Calculations on the reaction Ca* + HCOOH(g) → Ca(HCOO)* + H* (on O) at a top Ca atom (originally bonded to 5 O) on clean CaO(100) (1.37 nm² cell) with RPBE//r²SCAN+rVV10 (remark: not checked against measurements) yield a reaction energy of the ligand uptake step of -1.61 eV.
With ωB97M-V//r²SCAN+rVV10, we obtain for the reaction Al* + F* + HCOOH(g) → Al(HCOO)* + HF(g) at a top Al atom (originally bonded to 3 F and 3 O) on fluorinated alpha-Al2O3(0001), 10.2 F/nm² (in a rebuilt form of the surface, 1.37 nm² cell) (remark: not checked against measurements; the starting site has a lower form; the surface has many rebuilt forms, and lower ones may exist) a reaction energy of the ligand uptake step of -0.93 eV.
Calculations on the reaction Ca* + F* + SiBr4(g) → CaBr* + SiFBr3(g) at a top Ca atom (originally bonded to 7 F) on CaF2(111) (1.52 nm² cell) with r²SCAN+rVV10 (remark: not checked against measurements) yield a reaction energy of the ligand uptake step of -0.81 eV.
Calculations on the reaction Hf(acnac)2* + Hacnac(g) → Hf(acnac)3* + H* (on O) (acnac = 4-iminopent-2-en-2-olate) at a top Hf atom (originally bonded to 5 O) on bare amorphous HfO2 (1.19 nm² cell) with HSE06-D3(BJ)//r²SCAN+rVV10 (remark: not checked against measurements; a state may be metastable; crowded by its periodic images; one patch of a glass that a learned potential made) yield a reaction energy of the ligand uptake step of -1.38 eV.
With ωB97M-V//r²SCAN+rVV10, we obtain for the reaction Al* + F* + H(Me2amd)(g) → Al(Me2amd)* + HF(g) (Me2amd = N,N'-dimethylacetamidinate) at a top Al atom (originally bonded to 4 F and 2 O) on AlOF (amorphous) (in a rebuilt form of the surface, 1.39 nm² cell) (remark: not checked against measurements; one site of one small amorphous model) a reaction energy of the ligand uptake step of -0.51 eV.
With HSE06-D3(BJ)//r²SCAN+rVV10, we obtain for the reaction Zr(OCH3)* + F* + Si(CH3)3(OCH3)(g) → Zr(OCH3)2* + SiF(CH3)3(g) at a top Zr atom (originally bonded to 6 F) on β-ZrF4(100) (1.54 nm² cell) (remark: not checked against measurements; a state may be metastable) a reaction energy of the ligand uptake step of -0.24 eV.
Calculations on the reaction In* + F* + Zn(C2H5)2(g) → In(C2H5)* + ZnF(C2H5)(g) at a top In atom (originally bonded to 3 O and 3 F) on surface-fluorinated bixbyite In2O3(111) (F coverage: 3.4 atoms/nm²) (1.78 nm² cell) with r²SCAN+rVV10 (remark: not checked against measurements; a state may be metastable) yield a reaction energy of the ligand uptake step of 0.77 eV.
With HSE06-D3(BJ)//r²SCAN+rVV10, we obtain for the reaction Ga(acac)2* + F* + Hacac(g) → Ga(acac)3* + HF(g) at the added Ga atom (originally bonded to 6 F) on (01-12) surface of GaF3 with one extra GaF3 unit (2.01 nm² cell) (remark: not checked against measurements; a state may be metastable; crowded by its periodic images) a reaction energy of the ligand uptake step of 0.66 eV.